Simulation summary

Q: What does RPBE give for a (0001) slab of Ru5V2HfGe2 in R-3m, no. 166 (remark: on the Hf side of (0001), nearest to Hf)?
A: The final-state energy EFS for N2 dissociation (adjacent fragments, RPBE) is -2.01 eV.

Task: estimate the DFT-r2SCAN result for Cu5Gd in F-43m, no. 216.
Answer: calculated density 9.19 g/cc, energy relative to competing phases 26 meV atom⁻¹, E_coh 4.06 eV per atom and density of states at the Fermi energy 0.43 per eV per atom

Q: What does the study of doping limits (r²SCAN, against HSE06's band edges) give for antiperovskite Mg3AsN in Pm-3m, no. 221?
A: The VBM-referenced Fermi energy at the hole-doping limit is -0.18 eV and the n-type Fermi-level pinning position below the conduction band edge is 0.26 eV.

Task: estimate the embedded-cluster CASCI(3,5) on r²SCAN orbitals result for Cr(III)-doped Rb2NaGaF6 pressurized to 6 GPa.
Answer: E(²E_g) 1.965 eV, ⁴T_2 vertical excitation energy 1.838 eV, ⁴T_2 absorption–emission Stokes shift 0.320 eV and emission transition energy 1.519 eV